Computed values

crystal & system & method & remark & effective correlation energy U (charge +1) [eV] \\
\hline
C_i near the interface of nitrided SiO2 with polar-face 4H-SiC & 0.6 Å into the amorphous SiO2 from interface 2, the C face, (000-1), of 4H-SiC against nitrided SiO2, bonded to 1 C + 3 Si at charge +2, bonded to 1 C + 2 Si at charge -4 & DFT (r2SCAN) & one site in one model; includes a wider rearrangement of the stack; its depth differs with its charge; the same calculation in HSE06 missed its lab check & 0.08 \\